First-principles data

Within DFT-HSE06, Nb on Al's site in rhombohedral LaAlO3 (space group R-3c) is found to have a r_min(Nb–O), charge state q = -1 of 2.10 Å and an off-centre displacement of the Nb atom at charge -1 of 0.00 Å.
Within DD-RSH-CAM, zinc-site niobium in ordered Mg0.5Zn0.5O (space group Pmc2_1, #26) (an ordered alloy) is found to have a r_min(Nb–O), charge state q = +3 of 1.84 Å, an off-centre displacement of the Nb atom at charge +3 of 0.08 Å, a r_min(Nb–O), charge state q = +2 of 1.90 Å, an off-centre displacement of the Nb atom at charge +2 of 0.23 Å, a r_min(Nb–O), charge state q = +1 of 2.02 Å and an off-centre displacement of the Nb atom at charge +1 of 0.27 Å.